Simulation summary

When 1,5-cyclooctadiene adsorbed as an adlayer on Ir(100) (1.86 nm² cell, cod: 1,5-cyclooctadiene) is calculated with RPBE//rev-vdW-DF2 (remark: not checked against measurements; at best metastable in rev-vdW-DF2), the average adsorption energy per adsorbate at a coverage of 2.1 nm⁻² (negative if bound) is -0.34 eV. When 1,3-CHD/Rh(100) (1.16 nm² cell, chd: 1,3-cyclohexadiene) is calculated with rev-vdW-DF2 (remark: not checked against measurements; lies above a mixture of thinner and denser layers in rev-vdW-DF2), the average adsorption energy per adsorbate at a coverage of 2.6 nm⁻² (negative if bound) is -2.13 eV.